| Crystal | Space group | Functional | Remark | Result |
|---|---|---|---|---|
| Pt10Au3Hg2B2 | P31m | LDA | - | B0 235 GPa |
| Bi7Y8Te9 | Cmm2, no. 35 | r2SCAN+rVV10 | - | ρ 7.81 g/cm³; energy relative to competing phases 19 meV atom⁻¹; cohesive energy per atom 4.36 eV atom⁻¹; total DOS at the Fermi energy 0.18 per eV per atom |
| AlCdLiTe3(110) surface | C2221, no. 20 | HSE06, as a correction to r2SCAN+rVV10 | about 0.8 eV more on a face of like energy | ionization energy of the lowest-energy surface (HSE06) 5.28 eV; electron affinity χ calculated with HSE06 2.60 eV |
| Hg3Bi2OF10 | P1, no. 1 | r2SCAN+rVV10 | - | shear elastic modulus 22 GPa; Young's modulus 60 GPa |